First-principles data

The reaction O-H* + HfI4 → O-HfI3* + HI at a full inhibitor layer of ethanol (bound by EtOH + OH* → C2H5O* + H2O; 5.9 per nm²) on a-HfO2 slab with 6.7 surface OH per nm² (supercell area 1.19 nm², p_gas = 10 Pa) was studied in transition-state theory on optB88-vdW//r2SCAN+rVV10 (remark: not checked against measurements; a lower path may exist; an unconfirmed saddle; one patch of a glass that a learned potential made; with estimated vibrations), where its log k (base 10, k in s⁻¹) for the surface reaction from the adsorbed state at 250 °C equals 2.2.